Simulation summary

According to r2SCAN meta-GGA, Sc2Au3In (space group P-3m1) has a unscreened plasma energy of free electrons of 3.61 eV, a least unscreened plasma energy over polarisations of 3.09 eV, a lowest plasmon of 11.90 eV, a plasmonic quality −ε1/ε2 at 633 nm of 0.40, a sunlight absorbed by an opaque piece of 39 % and a daylight through a 10 nm film of 34 %. At the r2SCAN meta-GGA level, rhombohedral Ag₈AlCa₃ (space group R3m) shows a unscreened plasma energy of free electrons of 3.87 eV, a least unscreened plasma energy over polarisations of 3.50 eV, a lowest plasmon of 9.22 eV, a plasmonic quality −ε1/ε2 at 633 nm of 1.4, a sunlight absorbed by an opaque piece of 25 % and a daylight through a 10 nm film of 40 %. At the r2SCAN meta-GGA level, monoclinic BiPd₄Sb (space group C2/m) shows a unscreened plasma energy of free electrons of 6.20 eV, a least unscreened plasma energy over polarisations of 5.95 eV, a lowest plasmon of 15.54 eV, a plasmonic quality −ε1/ε2 at 633 nm of 0.31, a sunlight absorbed by an opaque piece of 35 % and a daylight through a 10 nm film of 29 %. At the r2SCAN meta-GGA level, CaYPd4In2 (space group P-6m2) shows a unscreened plasma energy of free electrons of 5.31 eV, a least unscreened plasma energy over polarisations of 3.88 eV, a lowest plasmon of 10.87 eV, a plasmonic quality −ε1/ε2 at 633 nm of 0.70, a sunlight absorbed by an opaque piece of 34 % and a daylight through a 10 nm film of 45 %. According to r2SCAN meta-GGA, rhombohedral GaMg₁₂Zn₆ (space group R-3) has a unscreened plasma energy of free electrons of 5.87 eV, a least unscreened plasma energy over polarisations of 5.76 eV, a lowest plasmon of 11.76 eV, a plasmonic quality −ε1/ε2 at 633 nm of 2.1, a sunlight absorbed by an opaque piece of 14 % and a daylight through a 10 nm film of 16 %. According to r2SCAN meta-GGA, Mg4Ag3Ga2 (space group C2/m) has a unscreened plasma energy of free electrons of 6.30 eV, a least unscreened plasma energy over polarisations of 5.59 eV, a lowest plasmon of 10.55 eV, a plasmonic quality −ε1/ε2 at 633 nm of 0.96, a sunlight absorbed by an opaque piece of 21 % and a daylight through a 10 nm film of 18 %. At the r2SCAN meta-GGA level, tetragonal Ga₃MgPt₄Sr₂ (space group P-4m2) shows a unscreened plasma energy of free electrons of 3.82 eV, a least unscreened plasma energy over polarisations of 3.77 eV, a lowest plasmon of 12.74 eV, a plasmonic quality −ε1/ε2 at 633 nm of 0.76, a sunlight absorbed by an opaque piece of 35 % and a daylight through a 10 nm film of 36 %. At the r2SCAN meta-GGA level, tetragonal Ir₃NiSn₄Sr₂ (space group P-4m2) shows a unscreened plasma energy of free electrons of 3.66 eV, a least unscreened plasma energy over polarisations of 2.06 eV, a lowest plasmon of 12.83 eV, a plasmonic quality −ε1/ε2 at 633 nm of 0.43, a sunlight absorbed by an opaque piece of 38 % and a daylight through a 10 nm film of 34 %.